First-principles data

At the r2SCAN level, Nb2LaO6 (#12) shows a spin polarization of the current (negative for minority spin) of 0.00 %, a minimum plasma energy ħω_p over all directions of 0.09 eV, a maximum directional plasma frequency ωp,max of 3.73 eV, a bulk resistivity times mean free path, ρ0λ of 60.1 10⁻¹⁶ Ω m², a product of bulk resistivity and mean free path along the most favourable axis of 20.7 10⁻¹⁶ Ω m² and a vF (rms) of 5.79 10⁵ m/s. At the r2SCAN level, Ga2Co3Ti (#164) shows a D_calc of 8.33 g/cm^3, a signed distance to the hull of all other phases (positive above) of 8 meV atom⁻¹, an E_coh of 4.48 eV per atom and a N(EF) of 0.25 per eV per atom.